Ca2 Cu1 Ge2 Ni1 (space group P$\bar{4}$m2, no. 115)
functional: HISS
electronic density of states near the Fermi level (within about 0.2 eV): 0.379 states/eV per atom
Hill shear modulus: 39.76 GPa
aggregate Young's modulus Y (VRH): 98.36 GPa
single-crystal elastic constant C11: 143.3 GPa
single-crystal elastic constant C12: 18.60 GPa
single-crystal elastic constant C13: 36.82 GPa

NiSb2 (space group Fm-3m), on the lattice of PtSb2
functional: WC
electronic density of states near the Fermi level (within about 0.2 eV): 0.433 states/eV per atom
average Fermi velocity: 5.680 10⁵ m/s
maximum local spin moment: 0.000 Bohr magnetons

La2RhGe (space group Amm2)
functional: rMS-RPBEl
electronic density of states near the Fermi level (within about 0.2 eV): 0.865 states/eV per atom
average Fermi velocity: 2.813 10⁵ m/s

C1 Hf3 N3 Zr1 (space group Pmm2, no. 25)
functional: r2SCAN
remark: doubtful: the k-mesh, or the interpolation on it, may be too coarse
electronic density of states near the Fermi level (within about 0.2 eV): 0.282 states/eV per atom

ordered HfIn$_{0.5}$Ga$_{0.5}$ (space group P4/mmm, no. 123)
functional: PBEsol
electronic density of states near the Fermi level (within about 0.2 eV): 0.668 states/eV per atom
Hill shear modulus: 56.63 GPa
aggregate Young's modulus Y (VRH): 145.8 GPa
single-crystal elastic constant C11: 194.0 GPa
single-crystal elastic constant C12: 71.54 GPa
single-crystal elastic constant C13: 79.08 GPa

C40 VSi2 (space group P6422)
functional: HSE06
electronic density of states near the Fermi level (within about 0.2 eV): 0.376 states/eV per atom

Cd1 Ga1 Zn2 (space group P4/mmm, no. 123)
functional: HSE06
electronic density of states near the Fermi level (within about 0.2 eV): 0.227 states/eV per atom
single-crystal elastic constant C11: 51.70 GPa
single-crystal elastic constant C12: 55.92 GPa
single-crystal elastic constant C13: 37.73 GPa
single-crystal elastic constant C33: 174.7 GPa
single-crystal elastic constant C44: 33.20 GPa

Ga1 Ni2 Y1 (space group R$\bar{3}$m, no. 166)
functional: WC
electronic density of states near the Fermi level (within about 0.2 eV): 0.614 states/eV per atom
average Fermi velocity: 4.809 10⁵ m/s

Ni2Si (space group P-62m)
functional: LDA
electronic density of states near the Fermi level (within about 0.2 eV): 0.388 states/eV per atom

TaMo5 (space group Cmmm), +1% biaxial strain in the (001) plane
functional: r2SCAN
electronic density of states near the Fermi level (within about 0.2 eV): 0.482 states/eV per atom
energy relative to the unstrained structure: 4.406 meV per atom
⟨σ$_∥$⟩ (tension positive): 4.149 GPa

O1 Ti2 Zr1 (space group Cmmm, no. 65)
functional: LDA
electronic density of states near the Fermi level (within about 0.2 eV): 0.619 states/eV per atom
average Fermi velocity: 3.100 10⁵ m/s

Ce1 Co1 Ir1 O6 (space group P312, no. 149)
functional: PBEsol+SOC
remark: doubtful
electronic density of states near the Fermi level (within about 0.2 eV): 0.796 states/eV per atom
maximum local spin moment: 0.331 Bohr magnetons
highest atom-resolved orbital moment m$_L$ in absolute value: 0.084 Bohr magnetons

ordered HgS$_{0.25}$Se$_{0.75}$ (space group Pmmm, no. 47)
functional: HSE06
remark: doubtful
electronic density of states near the Fermi level (within about 0.2 eV): 0.334 states/eV per atom

C2 Sc3 Te2 Y1 (space group P3m1, no. 156)
functional: HSE06
electronic density of states near the Fermi level (within about 0.2 eV): 0.177 states/eV per atom

Au1 C1 Nb2 (space group R$\bar{3}$m, no. 166)
functional: r2SCAN
electronic density of states near the Fermi level (within about 0.2 eV): 0.500 states/eV per atom
average Fermi velocity: 4.868 10⁵ m/s

Li1 O8 (space group C2, no. 5), -2.4% (001) biaxial strain, out-of-plane dimension fixed
functional: r2SCAN
electronic density of states near the Fermi level (within about 0.2 eV): 0.245 states/eV per atom
energy relative to the unstrained structure: 4.370 meV per atom
⟨σ$_∥$⟩ (tension positive): -3.212 GPa

Cs1 Cu1 F5 (space group Immm, no. 71)
functional: PBEsol
electronic density of states near the Fermi level (within about 0.2 eV): 0.103 states/eV per atom
Hill shear modulus: 12.32 GPa
aggregate Young's modulus Y (VRH): 31.69 GPa
Poisson's ratio ν$_H$ in the Hill approximation: 0.286
longitudinal acoustic velocity (polycrystalline average): 3.107 km/s
shear sound speed (polycrystalline): 1.701 km/s

L12 Pt$_3$Ni (space group Pm$\bar{3}$m, no. 221)
functional: r2SCAN
remark: doubtful
electronic density of states near the Fermi level (within about 0.2 eV): 1.327 states/eV per atom
average Fermi velocity: 3.227 10⁵ m/s
spin polarisation near the Fermi level: -47.57 %

MnP-type palladium monosilicide (space group Pnma, no. 62)
functional: LDA
electronic density of states near the Fermi level (within about 0.2 eV): 0.272 states/eV per atom

Pt2Mo-type VNi2 (space group Immm), -0.8% biaxial strain in the (001) plane
functional: optB88-vdW
electronic density of states near the Fermi level (within about 0.2 eV): 0.848 states/eV per atom
average Fermi velocity: 3.558 10⁵ m/s

ScZrRuCo (space group P4mm), +2.4% biaxial strain in the (100) plane, other dimensions held
functional: r2SCAN
electronic density of states near the Fermi level (within about 0.2 eV): 0.415 states/eV per atom
average Fermi velocity: 3.400 10⁵ m/s
energy relative to the unstrained structure: 20.68 meV per atom
⟨σ$_∥$⟩ (tension positive): 7.973 GPa

Ge1 Ti1 Zr1 (space group Pmm2, no. 25)
functional: r2SCAN
electronic density of states near the Fermi level (within about 0.2 eV): 0.779 states/eV per atom
direction-averaged Drude plasma frequency: 3.470 eV

FeCoSi2 (space group P4/mmm)
functional: r2SCAN+SOC
electronic density of states near the Fermi level (within about 0.2 eV): 0.364 states/eV per atom
maximum local spin moment: 0.689 Bohr magnetons
highest atom-resolved orbital moment m$_L$ in absolute value: 0.010 Bohr magnetons

LaCuZnGa2 (space group I-4m2)
functional: AM05
electronic density of states near the Fermi level (within about 0.2 eV): 0.385 states/eV per atom

Lu1 Ru2 (space group Fd$\bar{3}$m, no. 227)
functional: r2SCAN
electronic density of states near the Fermi level (within about 0.2 eV): 1.051 states/eV per atom
direction-averaged Drude plasma frequency: 3.945 eV
(ρλ)_avg over directions: 12.33 10⁻¹⁶ Ω m²

Fe2 Mn1 Ni1 (space group R$\bar{3}$m, no. 166)
functional: r2SCAN
electronic density of states near the Fermi level (within about 0.2 eV): 0.771 states/eV per atom
average Fermi velocity: 3.276 10⁵ m/s
spin polarisation near the Fermi level: -57.58 %
maximum local spin moment: 3.457 Bohr magnetons

Mo1 Pt1 Ru1 W1 (space group Pmmm, no. 47)
functional: LDA
electronic density of states near the Fermi level (within about 0.2 eV): 0.564 states/eV per atom
average Fermi velocity: 5.900 10⁵ m/s

N1 Zr4 (space group Cmmm, no. 65)
functional: PBEsol
electronic density of states near the Fermi level (within about 0.2 eV): 0.724 states/eV per atom

Ag1 N1 Ti2 Zr1 (space group P4/mmm, no. 123), uniaxial strain ∥ [110]: -1%
functional: r2SCAN
electronic density of states near the Fermi level (within about 0.2 eV): 0.799 states/eV per atom
energy relative to the unstrained structure: 1.181 meV per atom
uniaxial stress (+ tensile, − compressive): -2.408 GPa

Ag1 Hf1 Pd2 (space group I4/mmm, no. 139), at the lattice parameters of HfPd$_2$Cu
functional: LDA (VWN)
electronic density of states near the Fermi level (within about 0.2 eV): 0.331 states/eV per atom
average Fermi velocity: 5.942 10⁵ m/s

Hf2 Pt1 V3 (space group R$\bar{3}$m, no. 166), uniaxial strain ∥ [0001]: -0.75%
functional: LDA
electronic density of states near the Fermi level (within about 0.2 eV): 0.856 states/eV per atom

Ag1 Mg1 Sn2 (space group P4/mmm, no. 123)
functional: PBEsol
electronic density of states near the Fermi level (within about 0.2 eV): 0.353 states/eV per atom
average Fermi velocity: 10.47 10⁵ m/s
Hill shear modulus: 12.58 GPa
aggregate Young's modulus Y (VRH): 35.35 GPa
single-crystal elastic constant C11: 75.75 GPa
single-crystal elastic constant C12: 59.38 GPa